Calculated properties

Q: What does r²SCAN give for NbV4W [F-43m, No. 216]?
A: The field gradient Vzz (Nb) is 0.00 ×10²¹ V/m², the field gradient Vzz (V) is 3.02 ×10²¹ V/m², the field gradient's asymmetry (V) is 0.00, the quadrupole coupling size (V) is 3.79 MHz, the highest NQR line (V) is 0.813 MHz and the field gradient Vzz (W) is 0.00 ×10²¹ V/m².

Task: estimate the r²SCAN result for TiPd5Al [P4/mmm, No. 123].
Answer: field gradient Vzz (Ti) -1.19 ×10²¹ V/m², field gradient's asymmetry (Ti) 0.00, quadrupole coupling size (Ti) 7.08 MHz, highest NQR line (Ti) 1.52 MHz, field gradient Vzz (Al) -0.41 ×10²¹ V/m² and field gradient's asymmetry (Al) 0.00

Task: estimate the r2SCAN+rVV10 result for Ag2OF3 [P-1, No. 2].
Answer: field gradient Vzz (O) 16.1 ×10²¹ V/m², field gradient's asymmetry (O) 0.10, quadrupole coupling size (O) 9.98 MHz and highest NQR line (O) 2.99 MHz

Task: estimate the r²SCAN result for Cr2Rh9Zn [P4/mmm, No. 123].
Answer: field gradient Vzz (Cr) -0.08 ×10²¹ V/m², field gradient's asymmetry (Cr) 0.00, quadrupole coupling size (Cr) 0.303 MHz, highest NQR line (Cr) 0.151 MHz, field gradient Vzz (Zn) 0.77 ×10²¹ V/m² and field gradient's asymmetry (Zn) 0.00

Task: estimate the r2SCAN+U result for BaTaV2O8 [P1, No. 1].
Answer: field gradient Vzz (Ba) -12.7 ×10²¹ V/m², field gradient's asymmetry (Ba) 0.28, quadrupole coupling size (Ba) 72.5 MHz, highest NQR line (Ba) 36.7 MHz, field gradient Vzz (Ta) -9.02 ×10²¹ V/m² and field gradient's asymmetry (Ta) 0.67

Q: What does r2SCAN+rVV10 give for Tl3TiSb3S8 [R-3m]?
A: The field gradient Vzz (Tl) is -11.0 ×10²¹ V/m², the field gradient's asymmetry (Tl) is 0.38, the field gradient Vzz (Ti) is 0.74 ×10²¹ V/m², the field gradient's asymmetry (Ti) is 0.00, the quadrupole coupling size (Ti) is 4.40 MHz and the highest NQR line (Ti) is 0.943 MHz.

Task: estimate the r²SCAN result for Ag2PtF8 [C2/m, No. 12].
Answer: field gradient Vzz (Ag) 18.6 ×10²¹ V/m² and field gradient's asymmetry (Ag) 0.07

Q: What does r²SCAN give for CaAgRuF6 [P42nm]?
A: The field gradient Vzz (Ag) is 3.18 ×10²¹ V/m², the field gradient's asymmetry (Ag) is 0.96, the field gradient Vzz (Ca) is 2.00 ×10²¹ V/m², the field gradient's asymmetry (Ca) is 0.01, the quadrupole coupling size (Ca) is 1.97 MHz and the highest NQR line (Ca) is 0.423 MHz.

Task: estimate the r²SCAN result for Y4MgS5 [I4/m, No. 87].
Answer: field gradient Vzz (Y) 1.49 ×10²¹ V/m², field gradient's asymmetry (Y) 0.30, field gradient Vzz (Mg) 0.74 ×10²¹ V/m², field gradient's asymmetry (Mg) 0.00, quadrupole coupling size (Mg) 3.55 MHz and highest NQR line (Mg) 1.07 MHz

Task: estimate the r²SCAN result for V5MnRu4 [P4/mmm].
Answer: field gradient Vzz (Mn) 0.03 ×10²¹ V/m²

Task: estimate the r²SCAN result for FeNiP [P4/nmm, No. 129].
Answer: field gradient Vzz (Fe) -5.98 ×10²¹ V/m², field gradient's asymmetry (Fe) 0.00, field gradient Vzz (Ni) 1.91 ×10²¹ V/m², field gradient's asymmetry (Ni) 0.00, quadrupole coupling size (Ni) 7.46 MHz and highest NQR line (Ni) 3.73 MHz

Q: What does r²SCAN give for SrHgZn2F8 [I-4, No. 82]?
A: The field gradient Vzz (Sr) is -1.52 ×10²¹ V/m², the field gradient's asymmetry (Sr) is 0.00, the quadrupole coupling size (Sr) is 11.2 MHz and the highest NQR line (Sr) is 1.86 MHz.